At the LAK on r2SCAN geometries level, an O atom (bonded to 1 In, 1 Ga and 2 Zn at 1.90 to 2.22 Å) in amorphous indium gallium zinc oxide with an atomic ratio of In:Ga:Zn = 2:3:1 (pristine, quenched model 2) (remark: such values missed their lab check; a learned potential made the glass) shows a quadrupole coupling C_Q of ¹⁷O of 1.62 MHz.
According to LAK on r2SCAN geometries, an O atom (bonded to 1 In, 1 Ga and 2 Zn at 1.94 to 2.19 Å) in amorphous indium gallium zinc oxide with an atomic ratio of In:Ga:Zn = 3:1:2 (pristine, quenched model 2) (remark: such values missed their lab check; a learned potential made the glass) has a quadrupole coupling C_Q of ¹⁷O of -3.43 MHz.
According to HSE06 on r2SCAN geometries, an O atom (bonded to 3 In; 2.10 Å from the defect) at an O vacancy (charge +2; the missing O was bonded to 3 In; nearest metals In at 2.2 Å, In at 2.4 Å, In at 2.6 Å, In at 3.2 Å and In at 3.6 Å) in amorphous form of In2O3 (remark: such values missed their lab check; a learned potential made the glass) has a quadrupole coupling C_Q of ¹⁷O of -4.45 MHz.
At the r2SCAN meta-GGA level, an O atom (bonded to 1 In and 3 Zn; 2.92 Å from the defect) at an O vacancy (charge 0; the missing O was bonded to 4 Zn; nearest metals Zn at 1.5 Å, Zn at 1.8 Å, Zn at 1.9 Å, Zn at 3.2 Å and Zn at 3.3 Å) in amorphous In-Ga-Zn oxide (In:Ga:Zn = 1:1:4) (remark: such values missed their lab check; a learned potential made the glass) shows a quadrupole coupling C_Q of ¹⁷O of 4.22 MHz and a field-gradient asymmetry η of 0.15.
At the HSE06 on r2SCAN geometries level, an O atom (bonded to 3 In and 1 Ga; 3.42 Å from the defect) at an O vacancy (charge 0; the missing O was bonded to 1 In and 2 Ga; nearest metals Ga at 2.0 Å, In at 2.1 Å, Ga at 2.3 Å, In at 2.4 Å and In at 3.2 Å) in amorphous In-Ga oxide (In:Ga = 2:1) (remark: such values missed their lab check; a learned potential made the glass) shows a quadrupole coupling C_Q of ¹⁷O of 1.72 MHz.
According to r2SCAN meta-GGA, an O atom (bonded to 3 In at 2.05 to 2.08 Å) in amorphous In-Ga-Zn oxide (In:Ga:Zn = 10:1:1) (defect-free, quenched sample 4) (remark: such values missed their lab check; a learned potential made the glass) has a quadrupole coupling C_Q of ¹⁷O of 5.01 MHz and a field-gradient asymmetry η of 0.10.
According to r2SCAN meta-GGA, an O atom (bonded to 3 In; 3.08 Å from the defect) at interstitial H (charge -1; as a hydroxyl; nearest metals Zn at 2.5 Å, Zn at 2.6 Å, Ga at 2.7 Å, In at 2.8 Å and Ga at 3.0 Å) in amorphous indium gallium zinc oxide with an atomic ratio of In:Ga:Zn = 2:1:1 (remark: such values missed their lab check; a learned potential made the glass; the structure isn't a minimum in HSE06; metals trap two of the electrons, and in HSE06 such forms are almost never as stable as charge +1; includes a lasting rearrangement of the glass; the sign means little, as η is near 1) has a quadrupole coupling C_Q of ¹⁷O of -4.01 MHz and a field-gradient asymmetry η of 0.99.
At the LAK on r2SCAN geometries level, an O atom (bonded to 4 In; 3.06 Å from the defect) at an O vacancy holding two H (charge +2; as one H on metal and a hydroxyl; the missing O was bonded to 3 In; nearest metals In at 2.0 Å, In at 2.3 Å, In at 2.6 Å, In at 2.9 Å and In at 3.3 Å) in amorphous indium gallium zinc oxide with an atomic ratio of In:Ga:Zn = 5:1:6 (remark: such values missed their lab check; a learned potential made the glass) shows a quadrupole coupling C_Q of ¹⁷O of -1.42 MHz.
At the LAK on r2SCAN geometries level, an O atom (bonded to 2 Ga and 1 Zn at 1.81 to 2.01 Å) in amorphous InGaZnO4 of low density (5.53 g/cm³) (defect-free, quenched sample 6) (remark: such values missed their lab check; a learned potential made the glass) shows a quadrupole coupling C_Q of ¹⁷O of 4.48 MHz.
According to HSE06 on r2SCAN geometries, an O atom (bonded to 2 Ga and 1 Zn at 1.82 to 2.00 Å) in amorphous Ga-Zn oxide (Ga:Zn = 2:1) (defect-free, quenched sample 2) (remark: such values missed their lab check; a learned potential made the glass) has a quadrupole coupling C_Q of ¹⁷O of 5.55 MHz.
At the r2SCAN meta-GGA level, an O atom (bonded to 3 In at 2.05 to 2.12 Å) in amorphous indium gallium zinc oxide with an atomic ratio of In:Ga:Zn = 5:1:3 (pristine, quenched model 3) (remark: such values missed their lab check; a learned potential made the glass) shows a quadrupole coupling C_Q of ¹⁷O of 4.56 MHz and a field-gradient asymmetry η of 0.36.
According to LAK on r2SCAN geometries, an O atom (bonded to 1 In, 1 Ga and 1 Zn; to 2 In, 1 Ga and 1 Zn without the defect; 2.63 Å from the defect) at an O vacancy holding one H (charge -1; as H on metal; the missing O was bonded to 1 In, 1 Ga and 2 Zn; nearest metals In at 1.7 Å, In at 2.1 Å, Zn at 2.2 Å, Ga at 2.7 Å and Zn at 3.2 Å) in amorphous indium gallium zinc oxide with an atomic ratio of In:Ga:Zn = 1:1:2 (remark: such values missed their lab check; a learned potential made the glass; metals trap two of the electrons, and in HSE06 such forms are almost never as stable as charge +1; includes a lasting rearrangement of the glass; the sign means little, as η is near 1) has a quadrupole coupling C_Q of ¹⁷O of 3.08 MHz.
At the LAK on r2SCAN geometries level, an O atom (bonded to 1 In, 1 Ga and 2 Zn; 3.37 Å from the defect) at interstitial H (charge -1; as H on metal; nearest metals Ga at 1.7 Å, In at 2.1 Å, In at 2.4 Å, Zn at 2.8 Å and In at 3.0 Å) in amorphous indium gallium zinc oxide with an atomic ratio of In:Ga:Zn = 1:2:1 (remark: such values missed their lab check; a learned potential made the glass; usually not the lowest form at this charge; includes a lasting rearrangement of the glass) shows a quadrupole coupling C_Q of ¹⁷O of -3.91 MHz.
According to HSE06 on r2SCAN geometries, an O atom (bonded to 3 Ga at 1.84 to 1.91 Å) (the higher in coupling of 2 such) in amorphous form of Ga2O3 (pristine, quenched model 1) (remark: such values missed their lab check; a learned potential made the glass) has a quadrupole coupling C_Q of ¹⁷O of 5.71 MHz.
According to r2SCAN meta-GGA, an O atom (bonded to 2 In and 2 Zn; 3.97 Å from the defect) at interstitial H (charge +1; as a hydroxyl; nearest metals Zn at 2.4 Å, Zn at 2.5 Å, Zn at 2.5 Å, Zn at 2.5 Å and In at 2.6 Å) in non-crystalline In-Zn oxide of metal composition In:Zn = 1:3 (remark: such values missed their lab check; a learned potential made the glass) has a quadrupole coupling C_Q of ¹⁷O of -1.49 MHz and a field-gradient asymmetry η of 0.83.
At the HSE06 on r2SCAN geometries level, an O atom (bonded to 2 In and 1 Ga; 2.99 Å from the defect) at interstitial H (charge -1; as H on metal; nearest metals Ga at 1.6 Å, Ga at 2.1 Å, Ga at 3.1 Å, In at 3.2 Å and In at 3.2 Å) in amorphous In-Ga-Zn oxide (In:Ga:Zn = 3:1:1) (remark: such values missed their lab check; a learned potential made the glass; usually not the lowest form at this charge) shows a quadrupole coupling C_Q of ¹⁷O of 5.72 MHz.